Simulation summary

formula  space group  system  method  remark  surface formation energy [J m⁻²]  experiment
CuNi₃O₆(2-11) surface  P-1  -  r²SCAN  -  0.86  -
ZrNbN(110) surface  P4/nmm  -  r²SCAN  -  1.90  -
BeCdGe₂As₄(110) surface  I-4  -  r2SCAN+rVV10  -  0.82  -
BaAu5  P6/mmm  (10-10) surface  r2SCAN+rVV10  -  1.00  -
In₅Bi₃(103) surface  I4/mcm  -  r2SCAN+rVV10  -  0.49  -
Sc₃HfSi₈(113) surface  Pmm2  -  r²SCAN  -  1.47  -
Ga₅As₃S₃(110) surface  Pmm2  -  r2SCAN+rVV10  -  0.81  -
polar orthorhombic HfO₂(111) surface  Pca2₁  -  r2SCAN+rVV10  may be polar  1.91  -
Hf5Sn3C  P63/mcm  (11-20) surface  r²SCAN  -  1.52  -
Ti₂Pd₂Au(010) surface  Cmcm  -  r²SCAN  -  1.61  -
Na₂ZnGeO₄(010) surface  Pc  -  r2SCAN+rVV10  -  0.74  -
Zr₂Ni₆Cu(11-1) surface  C2/m  NM calculation  r²SCAN  -  2.29  -
hcp V  P63/mmc  (11-21) surface  r²SCAN  perhaps lowered by a distortion  1.76  V (bcc, Im-3m): mean surface energy = 2.5 J/m²
Ba3LaAu4  P4/mmm  (104) surface  r²SCAN  -  0.59  -
BaHo2NiO5  Immm  (110) surface  r2SCAN+U  -  1.16  -
Na₃SbS₃(201) surface  P2₁3  -  r2SCAN+rVV10  -  0.43  -
C₂F₆(011) surface  C2/m  -  r2SCAN+rVV10  -  0.11  -
Ba₃In₂O₅F₂(001) surface  I4/mmm  -  r²SCAN  -  0.34  -
FeCo₆Al₅(010) surface  Cmmm  -  r²SCAN  -  2.12  -
Ni7PdSn8  P-1  (01-1) surface, no spin  r²SCAN  -  1.13  -
MgScAlO₄(10-14) surface  R3m  -  r2SCAN+rVV10  may be polar  1.85  -
LaSe2  P21/c  (112) surface  r²SCAN  -  0.59  -
BiMg2O2(PO4)  Cmcm  (110) surface  r²SCAN  -  1.06  -
NbMo₄(111) surface  C2/m  -  r²SCAN  -  2.90  -